DFT results

Cs4Pb2Cl4IBr3 in Amm2 / HSE06 / optical reflectivity at a wavelength of 589 nm: 9.473 % / RI at 589 nm: 1.889 / imaginary part of the refractive index at 589 nm: 0.000 / RI at 193 nm: 1.738
HfTa2Pt2S10 in C2/m, at a pressure of 3 GPa / r²SCAN+D3(BJ) / optical reflectivity at a wavelength of 589 nm: 38.67 % / RI at 589 nm: 3.311 / imaginary part of the refractive index at 589 nm: 1.735 / RI at 193 nm: 2.081 / imaginary part of the refractive index at 193 nm: 1.632
Ti3S2SeTe3 in R3 / r²SCAN+D3(BJ) / optical reflectivity at a wavelength of 589 nm: 35.58 % / RI at 589 nm: 2.976 / imaginary part of the refractive index at 589 nm: 1.634 / RI at 193 nm: 1.350 / imaginary part of the refractive index at 193 nm: 1.435
Sc3As2Se in P-3m1, +1.5% uniaxial strain along [11-20] / SCAN / optical reflectivity at a wavelength of 589 nm: 32.72 % / RI at 589 nm: 3.093 / imaginary part of the refractive index at 589 nm: 1.279 / RI at 193 nm: 1.878 / imaginary part of the refractive index at 193 nm: 1.831
MnNiZn6 in I4/mmm / PBEsol / optical reflectivity at a wavelength of 589 nm: 51.46 % / RI at 589 nm: 2.801 / imaginary part of the refractive index at 589 nm: 2.938 / RI at 193 nm: 0.906 / imaginary part of the refractive index at 193 nm: 2.164
V4Mo3Co in P4/mmm / SCAN+rVV10 / optical reflectivity at a wavelength of 589 nm: 60.93 % / RI at 589 nm: 3.715 / imaginary part of the refractive index at 589 nm: 3.975 / RI at 193 nm: 0.851 / imaginary part of the refractive index at 193 nm: 2.804
MnTe2 in Cmce / TPSS / optical reflectivity at a wavelength of 589 nm: 51.29 % / RI at 589 nm: 2.826 / imaginary part of the refractive index at 589 nm: 2.927 / RI at 193 nm: 1.653 / imaginary part of the refractive index at 193 nm: 1.468
KMgIrCl6 in P312 / HSE06 / optical reflectivity at a wavelength of 589 nm: 8.823 % / RI at 589 nm: 1.845 / imaginary part of the refractive index at 589 nm: 0.000 / RI at 193 nm: 2.413 / imaginary part of the refractive index at 193 nm: 0.988
FeNiSe in P-3m1 / rSCAN / optical reflectivity at a wavelength of 589 nm: 47.58 % / RI at 589 nm: 2.950 / imaginary part of the refractive index at 589 nm: 2.628 / RI at 193 nm: 1.906 / imaginary part of the refractive index at 193 nm: 1.552
MoCl3 in Pm-3m, at a pressure of 0.5 GPa / MS-PBEl / optical reflectivity at a wavelength of 589 nm: 5.856 % / RI at 589 nm: 0.647 / imaginary part of the refractive index at 589 nm: 0.192 / RI at 193 nm: 1.408 / imaginary part of the refractive index at 193 nm: 1.333
FeNi9Cu2 in P4/mmm / r2SCAN / optical reflectivity at a wavelength of 589 nm: 68.04 % / RI at 589 nm: 2.330 / imaginary part of the refractive index at 589 nm: 4.251 / RI at 193 nm: 1.225 / imaginary part of the refractive index at 193 nm: 2.088
HfTaGe in P4/nmm / r2SCAN / optical reflectivity at a wavelength of 589 nm: 51.45 % / RI at 589 nm: 3.281 / RI at 193 nm: 2.211 / imaginary part of the refractive index at 193 nm: 2.305
BaSrCo4P8 in P4/mmm, +1% biaxial strain in the (001) plane / TM / optical reflectivity at a wavelength of 589 nm: 45.77 % / RI at 589 nm: 2.985 / imaginary part of the refractive index at 589 nm: 2.477 / RI at 193 nm: 2.118 / imaginary part of the refractive index at 193 nm: 1.852
GePb5C5Sn in Pmm2 / r²SCAN+rVV10 / optical reflectivity at a wavelength of 589 nm: 37.22 % / imaginary part of the refractive index at 589 nm: 1.586 / RI at 193 nm: 1.603 / imaginary part of the refractive index at 193 nm: 2.161
MgNiGaO4 in Imma / PBEsol / optical reflectivity at a wavelength of 589 nm: 20.01 % / RI at 589 nm: 2.252 / imaginary part of the refractive index at 589 nm: 0.828 / RI at 193 nm: 1.376 / imaginary part of the refractive index at 193 nm: 0.624
Cd3SbBr3 in Pm-3m, -3.6% biaxial strain parallel to (111) / WC / optical reflectivity at a wavelength of 589 nm: 28.67 % / RI at 589 nm: 2.889 / imaginary part of the refractive index at 589 nm: 1.038 / RI at 193 nm: 1.427 / imaginary part of the refractive index at 193 nm: 1.340